DFT results

gaseous Rh(C5Me5)(cod) (name: (1,5-cyclooctadiene)(pentamethylcyclopentadienyl)rhodium) was studied in ωB97M-V//ωB97X-D3(BJ), where its C 2p character of the orbital vacated on vertical ionization equals 72 %, its Rh 4d character of the orbital vacated on vertical ionization equals 16 %, its H 1s character of the orbital vacated on vertical ionization equals 8 % and its root-mean-square orbital radius r_rms of the electron removed by vertical ionization equals 2.4 angstrom. Within ωB97M-V//ωB97X-D3(BJ), gaseous SiEtF3 (name: ethyltrifluorosilane) is found to have a C 2p character of the orbital vacated on vertical ionization of 54 %, a H 1s character of the orbital vacated on vertical ionization of 19 %, a F 2p character of the orbital vacated on vertical ionization of 14 %, a Si 3s character of the orbital vacated on vertical ionization of 5 %, a Si 3p character of the orbital vacated on vertical ionization of 4 % and a root-mean-square orbital radius r_rms of the electron removed by vertical ionization of 1.7 angstrom. gaseous ZrCl4(C2H4) (name: tetrachloro(ethylene)zirconium) was studied in ωB97M-V//ωB97X-D3(BJ), where its C 2p character of the orbital vacated on vertical ionization equals 54 %, its Cl 3p character of the orbital vacated on vertical ionization equals 43 % and its root-mean-square orbital radius r_rms of the electron removed by vertical ionization equals 2.3 angstrom. Within ωB97M-V//ωB97X-D3(BJ), gaseous HfCp2Cl2 (name: dichlorobis(cyclopentadienyl)hafnium) is found to have a C 2p character of the orbital vacated on vertical ionization of 74 %, a Cl 3p character of the orbital vacated on vertical ionization of 19 %, a Hf 5d character of the orbital vacated on vertical ionization of 5 % and a root-mean-square orbital radius r_rms of the electron removed by vertical ionization of 2.6 angstrom. gaseous Y(vinyl)Cl2 (name: dichloro(vinyl)yttrium) was studied in ωB97M-V//ωB97X-D3(BJ), where its C 2p character of the orbital vacated on vertical ionization equals 62 %, its H 1s character of the orbital vacated on vertical ionization equals 10 %, its Y 4d character of the orbital vacated on vertical ionization equals 9 %, its C 2s character of the orbital vacated on vertical ionization equals 8 %, its Cl 3p character of the orbital vacated on vertical ionization equals 5 % and its fraction of the vertically ionized orbital outside the occupied free-atom shells equals 5 %. gaseous CHF=CH (name: 2-fluorovinyl radical) was studied in ωB97M-V//ωB97X-D3(BJ), where its C 2p character of the orbital vacated on vertical ionization equals 79 %, its F 2p character of the orbital vacated on vertical ionization equals 16 %, its fraction of the vertically ionized orbital outside the occupied free-atom shells equals 5 % and its root-mean-square orbital radius r_rms of the electron removed by vertical ionization equals 1.3 angstrom. Within ωB97M-V//ωB97X-D3(BJ), gaseous Mg(vinyl)2 (name: divinylmagnesium) is found to have a C 2p character of the orbital vacated on vertical ionization of 71 %, a H 1s character of the orbital vacated on vertical ionization of 14 %, a C 2s character of the orbital vacated on vertical ionization of 10 %, a fraction of the vertically ionized orbital outside the occupied free-atom shells of 5 % and a root-mean-square orbital radius r_rms of the electron removed by vertical ionization of 2.4 angstrom. Within ωB97M-V//ωB97X-D3(BJ), gaseous ZnEt(iBu) (name: ethyl(isobutyl)zinc) is found to have a C 2p character of the orbital vacated on vertical ionization of 79 %, a H 1s character of the orbital vacated on vertical ionization of 11 %, a C 2s character of the orbital vacated on vertical ionization of 5 %, a fraction of the vertically ionized orbital outside the occupied free-atom shells of 4 % and a root-mean-square orbital radius r_rms of the electron removed by vertical ionization of 2.3 angstrom. gaseous AuMe(CO) (name: carbonyl(methyl)gold) was studied in ωB97M-V//ωB97X-D3(BJ), where its C 2p character of the orbital vacated on vertical ionization equals 50 %, its Au 6s character of the orbital vacated on vertical ionization equals 31 %, its Au 5d character of the orbital vacated on vertical ionization equals 11 % and its root-mean-square orbital radius r_rms of the electron removed by vertical ionization equals 1.6 angstrom. Within ωB97M-V//ωB97X-D3(BJ), gaseous Mg(EtCp)2 (name: bis(ethylcyclopentadienyl)magnesium) is found to have a C 2p character of the orbital vacated on vertical ionization of 95 % and a root-mean-square orbital radius r_rms of the electron removed by vertical ionization of 2.6 angstrom. Within ωB97M-V//ωB97X-D3(BJ), gaseous i-C3F7CN (name: heptafluoroisobutyronitrile) is found to have a C 2p character of the orbital vacated on vertical ionization of 37 %, a N 2p character of the orbital vacated on vertical ionization of 32 %, a F 2p character of the orbital vacated on vertical ionization of 25 % and a root-mean-square orbital radius r_rms of the electron removed by vertical ionization of 1.9 angstrom. gaseous ZnMePh (name: methyl(phenyl)zinc) was studied in ωB97M-V//ωB97X-D3(BJ), where its C 2p character of the orbital vacated on vertical ionization equals 98 % and its root-mean-square orbital radius r_rms of the electron removed by vertical ionization equals 1.8 angstrom. Within ωB97M-V//ωB97X-D3(BJ), gaseous CpH (name: cyclopentadiene) is found to have a C 2p character of the orbital vacated on vertical ionization of 99 % and a root-mean-square orbital radius r_rms of the electron removed by vertical ionization of 1.6 angstrom. Within ωB97M-V//ωB97X-D3(BJ), gaseous AlMe2(acac) (name: (acetylacetonato)dimethylaluminium) is found to have a C 2p character of the orbital vacated on vertical ionization of 68 %, an O 2p character of the orbital vacated on vertical ionization of 19 %, a C 2s character of the orbital vacated on vertical ionization of 4 % and a root-mean-square orbital radius r_rms of the electron removed by vertical ionization of 2.4 angstrom. Within ωB97M-V//ωB97X-D3(BJ), gaseous CMe4 (name: neopentane) is found to have a C 2p character of the orbital vacated on vertical ionization of 75 %, a H 1s character of the orbital vacated on vertical ionization of 22 % and a root-mean-square orbital radius r_rms of the electron removed by vertical ionization of 1.8 angstrom. gaseous ZnMe(OPh) (name: methyl(phenoxo)zinc) was studied in ωB97M-V//ωB97X-D3(BJ), where its C 2p character of the orbital vacated on vertical ionization equals 73 %, its O 2p character of the orbital vacated on vertical ionization equals 24 % and its root-mean-square orbital radius r_rms of the electron removed by vertical ionization equals 2.0 angstrom.